Simulation summary

Q: What does r2SCAN meta-GGA give for the Au_Cu defect in CoAg2Cu (No. 8) (1 of 9 replaced)?
A: The DOS within ~0.4 eV of EF is 0.436 states/eV per atom, the spin polarization near the Fermi level is -36.65 %, the net spin magnetic moment per cell is 17.05 μ_B and the largest local spin magnetic moment μ_spin is 2.064 μ_B.

Task: estimate the HSE06 hybrid DFT result for Ti3TaCoAl5(110) surface (No. 99) (4.0-Å-thick slab).
Answer: DOS within ~0.2 eV of EF 0.290 states/eV per atom, spin polarization near the Fermi level -18.51 % and largest local spin magnetic moment μ_spin 1.690 μ_B

Q: What does r2SCAN meta-GGA give for YAg2GaAl(100) surface (No. 129) (6.2-Å-thick slab)?
A: The DOS within ~0.2 eV of EF is 0.511 states/eV per atom.

Task: estimate the DFT (PBEsol) result for TiNb5C2As2 (No. 38).
Answer: enthalpy of formation -0.76 eV per atom

Task: estimate the DFT (PBEsol) result for Ca6MoO8 (No. 139).
Answer: unit cell dimension a 6.647 Å and unit-cell parameter c 9.399 Å

Q: What does r²SCAN-L give for the (11-20) surface of NiSn (P63/mmc) (13.7 Å film)?
A: The DOS within ~0.2 eV of EF is 0.562 states/eV per atom.

Q: What does r²SCAN+rVV10 give for the Nb_W defect (next to 6 Te) in W2Mo2S3Te5 (No. 156) (25% Nb-doped) (remark: doubtful: the moment doesn't fit the electron count, so bands are partly filled on this k-mesh)?
A: The net spin magnetic moment per cell is 0.855 μ_B and the largest local spin magnetic moment μ_spin is 0.390 μ_B.

Task: estimate the r2SCAN meta-GGA result for Ba2HfTaO6 (Fm-3m) (remark: doubtful).
Answer: DOS within ~0.4 eV of EF 0.192 states/eV per atom